DFT results

Q: What does transition-state theory on ωB97M(2)//PBE0-D3(BJ) give for the gas-phase reaction As(OMe)3 + NH3 → As(NH2)(OMe)2 + MeOH (remark: not checked against measurements; the barrier from the reactants' complex may be much higher)?
A: The log10 of the reaction frequency per molecule (s⁻¹) in 100 Pa of co-reactant at 200 °C is -13.3, the log10 of the reaction frequency per molecule (s⁻¹) in 100 Pa of co-reactant at 300 °C is -10.6 and the log10 of the reaction frequency per molecule (s⁻¹) in 100 Pa of co-reactant at 400 °C is -8.7.

Task: estimate the transition-state theory on r2SCAN-D4//PBE0-D3(BJ) result for the gas-phase reaction Sb(OEt)3 + HF → SbF(OEt)2 + EtOH (remark: not checked against measurements; the reactants first form a complex; the barrier from the reactants' complex may be much higher).
Answer: log10 of the reaction frequency per molecule (s⁻¹) in 100 Pa of co-reactant at 200 °C 5.1, log10 of the reaction frequency per molecule (s⁻¹) in 100 Pa of co-reactant at 300 °C 4.5 and log10 of the reaction frequency per molecule (s⁻¹) in 100 Pa of co-reactant at 400 °C 4.2

Task: estimate the transition-state theory on r2SCAN-D4//PBE0-D3(BJ) result for the gas-phase reaction Ir(iPr-amd)(C2H4)2 + NH3 → Ir(NH2)(C2H4)2 + HiPr-amd (iPr-amd: N,N'-diisopropylacetamidinato) (remark: not checked against measurements; the saddle lies below the separated products; the barrier from the reactants' complex may be much higher).
Answer: log10 of the reaction frequency per molecule (s⁻¹) in 100 Pa of co-reactant at 200 °C -4.0, log10 of the reaction frequency per molecule (s⁻¹) in 100 Pa of co-reactant at 300 °C -1.6 and log10 of the reaction frequency per molecule (s⁻¹) in 100 Pa of co-reactant at 400 °C 0.1

Q: What does transition-state theory on ωB97M-V//PBE0-D3(BJ) give for the gas-phase reaction AsI3 + H2O → AsI2(OH) + HI (remark: not checked against measurements; the barrier from the reactants' complex may be much higher)?
A: The log10 of the reaction frequency per molecule (s⁻¹) in 100 Pa of co-reactant at 200 °C is -5.4, the log10 of the reaction frequency per molecule (s⁻¹) in 100 Pa of co-reactant at 300 °C is -4.0 and the log10 of the reaction frequency per molecule (s⁻¹) in 100 Pa of co-reactant at 400 °C is -2.9.

Q: What does transition-state theory on ωB97M(2)//PBE0-D3(BJ) give for the gas-phase reaction CrO2Cl2 + HF → CrO2FCl + HCl (remark: not checked against measurements; the barrier from the reactants' complex may be much higher)?
A: The log10 of the reaction frequency per molecule (s⁻¹) in 100 Pa of co-reactant at 200 °C is -4.1, the log10 of the reaction frequency per molecule (s⁻¹) in 100 Pa of co-reactant at 300 °C is -2.9 and the log10 of the reaction frequency per molecule (s⁻¹) in 100 Pa of co-reactant at 400 °C is -2.1.

Q: What does transition-state theory on PBE0-D3(BJ)//ωB97M-V give for the gas-phase reaction AlMe2Cl + H2O → AlMe2(OH) + HCl (remark: not checked against measurements; the saddle lies below the separated products; the reactants first form a complex; the barrier from the reactants' complex may be much higher)?
A: The log10 of the reaction frequency per molecule (s⁻¹) in 100 Pa of co-reactant at 200 °C is 2.6, the log10 of the reaction frequency per molecule (s⁻¹) in 100 Pa of co-reactant at 300 °C is 2.6 and the log10 of the reaction frequency per molecule (s⁻¹) in 100 Pa of co-reactant at 400 °C is 2.7.

Q: What does transition-state theory on ωB97M-V//PBE0-D3(BJ) give for the gas-phase reaction CoCl2(tmeda) + SiH4 → CoHCl(tmeda) + SiH3Cl (tmeda: tetramethylethylenediamine) (remark: not checked against measurements; oxidative addition wasn't searched)?
A: The log10 of the reaction frequency per molecule (s⁻¹) in 100 Pa of co-reactant at 200 °C is -10.3, the log10 of the reaction frequency per molecule (s⁻¹) in 100 Pa of co-reactant at 300 °C is -8.1 and the log10 of the reaction frequency per molecule (s⁻¹) in 100 Pa of co-reactant at 400 °C is -6.6.

Q: What does transition-state theory on CCSD(T)//PBE0-D3(BJ) give for the gas-phase reaction SiMe3(OMe) + HF → SiMe2F(OMe) + CH4 (remark: not checked against measurements; the barrier from the reactants' complex may be much higher)?
A: The log10 of the reaction frequency per molecule (s⁻¹) in 100 Pa of co-reactant at 200 °C is -13.3, the log10 of the reaction frequency per molecule (s⁻¹) in 100 Pa of co-reactant at 300 °C is -10.5 and the log10 of the reaction frequency per molecule (s⁻¹) in 100 Pa of co-reactant at 400 °C is -8.6.

Q: What does transition-state theory on ωB97M(2)//PBE0-D3(BJ) give for the gas-phase reaction WCl4 + H2 → WHCl3 + HCl (remark: not checked against measurements; oxidative addition wasn't searched)?
A: The log10 of the reaction frequency per molecule (s⁻¹) in 100 Pa of co-reactant at 200 °C is -8.5, the log10 of the reaction frequency per molecule (s⁻¹) in 100 Pa of co-reactant at 300 °C is -6.1 and the log10 of the reaction frequency per molecule (s⁻¹) in 100 Pa of co-reactant at 400 °C is -4.5.

Task: estimate the transition-state theory on ωB97M(2)//PBE0-D3(BJ) result for the gas-phase reaction SiH2Me2 + HF → SiH2MeF + CH4 (remark: not checked against measurements; the barrier from the reactants' complex may be much higher).
Answer: log10 of the reaction frequency per molecule (s⁻¹) in 100 Pa of co-reactant at 200 °C -13.5, log10 of the reaction frequency per molecule (s⁻¹) in 100 Pa of co-reactant at 300 °C -10.6 and log10 of the reaction frequency per molecule (s⁻¹) in 100 Pa of co-reactant at 400 °C -8.5

Q: What does transition-state theory on r2SCAN-D4//PBE0-D3(BJ) give for the gas-phase reaction Pt(acac)2 + H2 → PtH(acac) + Hacac (acac: acetylacetonato) (remark: not checked against measurements; the saddle lies below the separated products; oxidative addition wasn't searched)?
A: The log10 of the reaction frequency per molecule (s⁻¹) in 100 Pa of co-reactant at 200 °C is -9.4, the log10 of the reaction frequency per molecule (s⁻¹) in 100 Pa of co-reactant at 300 °C is -6.7 and the log10 of the reaction frequency per molecule (s⁻¹) in 100 Pa of co-reactant at 400 °C is -4.9.

Task: estimate the transition-state theory on r2SCAN-D4//PBE0-D3(BJ) result for the gas-phase reaction MoO2(tBu-amd)2 + NH3 → MoO2(NH2)(tBu-amd) + HtBu-amd (tBu-amd: N,N'-di-tert-butylacetamidinato) (remark: not checked against measurements; the barrier from the reactants' complex may be much higher).
Answer: log10 of the reaction frequency per molecule (s⁻¹) in 100 Pa of co-reactant at 200 °C -5.6, log10 of the reaction frequency per molecule (s⁻¹) in 100 Pa of co-reactant at 300 °C -4.3 and log10 of the reaction frequency per molecule (s⁻¹) in 100 Pa of co-reactant at 400 °C -3.4